First-principles data

r2SCAN gives SrNiSi3 (space group I4mm, #107) a net spin moment of 0.0 μB per atom.

r2SCAN gives InHf4N3 (space group P6_3/mmc, #194) a net spin moment of 0.0 μB per atom.

r2SCAN predicts that Sc3Ir2Ge3 (space group Cmcm, #63) has a net spin moment of 0.0 μB per atom.

r2SCANh predicts that PbCd16Be7O24 (space group Pm) has a net spin moment of 0.0 μB per atom.